First-principles data

Task: estimate the r2SCAN on r2SCAN+rVV10 geometries result for 2H-MoS2 (P63/mmc) containing 2.3×10²¹ cm⁻³ substitutional O_S defects (6.25% of S sites) (bulk layered material, ordered neutral dopants, lattice constants fixed at pristine r2SCAN+rVV10 values, SOC neglected) (remark: not checked against measurements).
Answer: Ec(K) − E_CBM in the undoped host 0.065 eV and shift on doping of the K conduction valley relative to the conduction band minimum -0.199 eV